DFT results

Q: What does PBEsol give for vacancy-ordered double perovskite Cs2SnCl6 [Fm-3m]?
A: The energy of formation is -1.59 eV per atom.

Q: What does PBEsol give for TiWAlC [P63mc]?
A: The energy of formation is -0.52 eV per atom.

Q: What does LAK give for A15 V3Ir [Pm-3n] (remark: doubtful: it includes the strain energy of another functional's geometry)?
A: The energy of formation is -0.61 eV per atom.

Q: What does AM05 give for ScYN2 [P4/nmm] (remark: doubtful: it includes the strain energy of another functional's geometry)?
A: The energy of formation is -2.01 eV per atom.

Task: estimate the PBEsol result for LiLuO2 [I4_1/amd].
Answer: energy of formation -3.01 eV per atom

Task: estimate the PBEsol result for TaTiAl6 [Cmmm].
Answer: energy of formation -0.37 eV per atom

Task: estimate the r2SCAN result for TaTiSi [P3m1].
Answer: energy of formation -0.05 eV per atom

Q: What does revTPSS give for TiPtSi [F-43m]?
A: The energy of formation is -0.89 eV per atom.